Computed values

crystal, system, method, remark, lower limit of log10 of the uptake rate on Mo(110) over that on hydroxylated cristobalite (150 °C), lower limit of log10 of the uptake rate on Mo(110) over that on hydroxylated cristobalite (250 °C), lower limit of log10 of the uptake rate on Mo(110) over that on hydroxylated cristobalite (350 °C), upper limit of log10 of the uptake rate on Mo(110) over that on hydroxylated cristobalite (150 °C), upper limit of log10 of the uptake rate on Mo(110) over that on hydroxylated cristobalite (250 °C), upper limit of log10 of the uptake rate on Mo(110) over that on hydroxylated cristobalite (350 °C)
bare Mo(110) versus α-cristobalite SiO2(101) with 4.9 single silanols per nm², "initial uptake of bis(ethylbenzene)molybdenum with no inhibitor, P_prec = 10 Pa", transition-state theory on r2SCAN+rVV10 (no better than guessing on published processes), "this method missed its lab check on sticking probabilities; first steps on ideal surfaces, not a film's selectivity; the limits are for a further step that takes 1 s or no time; this approach missed its lab check on selectivity; uptake on Mo(110) may be too high; uptake on hydroxylated cristobalite may be too low", 10.8, 9.9, 9.3, 13.0, 14.2, 15.1